First-principles data

HISS predicts that the S$_{\mathrm{Br}}$ defect (site 1 of 2) in Tl$_{2}$PdFBr$_{3}$ (space group Amm2, No. 38) (1 in 12) has a calculated ε(lowest unoccupied) − ε(highest occupied) of 0.977 eV, a net μ$_{spin}$ per cell of 1 μ_B and a highest spin magnetic moment among all atomic sites of 0.489 μ_B.

r2SCAN+SOC gives the SrZnGa$_{2}$(001) surface (space group Cmcm, No. 63) (13.4 Å film) a density of electronic states g(E) within roughly 0.2 eV on either side of the Fermi level of 0.436 states/eV per atom.

PBEsol predicts that the Mg$_{2}$La$_{3}$In(110) surface (space group P4/mmm, No. 123) (5.5 Å film) has a surface energy γ of 0.86 J/m².

HSE06 predicts that the Pd$_{\mathrm{Rh}}$ defect (next to 2 Al and 10 Rh) in Rh$_{7}$Al (space group Fm$\bar{3}$m, No. 225) (1 in 28) has a ΔE$_{sub}$ of 0.21 eV.

PBEsol gives the (11-20) surface of trigonal BaSi2 (space group P-3m1) (10.1 Å film) a calculated energy band gap of 0.00 eV. Experiment gives bulk BaSi2 (Pnma) a band gap of 1.3 eV.

HSE06 gives SnSiGe$_{2}$ (space group P$\bar{3}$m1, No. 164) a density of electronic states g(E) within roughly 0.2 eV on either side of the Fermi level of 0.016 states/eV per atom.

SOGGA predicts that the Co$_{3}$NiSiGe(100) surface (space group Pmn2$_{1}$, No. 31) (3.7 Å film) has a net spin moment of 0.73 Bohr magnetons per atom.

r2SCAN+D3(BJ) predicts that Ta$_{2}$NbVS$_{10}$ (space group Pm, No. 6) has a mean atomic volume of 26.9 A^3/atom.

PET-OMat-S (machine-learned potential) predicts that the neutral Si$_{\mathrm{i}}$ defect in Ca$_{2}$Pt$_{3}$PdSi$_{4}$ (space group C222, No. 21) (30-atom cell, from the pure elements) has a defect formation energy of 1.92 eV.

r2SCAN+D3(BJ)-ATM predicts that P substituting for O (4-fold site) in orthorhombic LaTiO3 (space group Pnma) (1 in 24) (remark: doubtful: it includes the strain energy of another functional's geometry) has a ΔE$_{sub}$ of 5.38 eV.

r²SCAN gives Sc$_{4}$NS (space group C2/m, No. 12) a density of electronic states g(E) within roughly 0.4 eV on either side of the Fermi level of 0.623 states/eV per atom.

PBEsol+DMFT predicts that Fe2CoGe (space group F-43m) has a largest screened d-shell local moment in the paramagnetic phase of 2.459 μ_B and a largest instantaneous d-shell moment m$_{inst}$ of 2.684 μ_B.

MACE-MPA-0 (machine-learned potential) predicts that a neutral Sb vacancy in Mg2Pt5Sb (space group Pbam) (32-atom cell, from the pure elements) has a defect formation energy of 1.92 eV.

r²SCAN gives a sheet of MnPtSe4 (space group C2/m) (1 layer) (remark: not the ground state) a highest spin magnetic moment among all atomic sites of 3.333 μ_B.

MS1 gives the SrCaAg$_{2}$As$_{2}$(11$\bar{2}$0) surface (space group P$\bar{3}$m1, No. 164) (11.1 Å film) (remark: doubtful: it includes the strain energy of another functional's geometry) a surface energy γ of 0.78 J/m².

PBEsol gives the SrFeB(100) surface (space group P4/nmm, No. 129) (3.7 Å film) a surface energy γ of 1.44 J/m².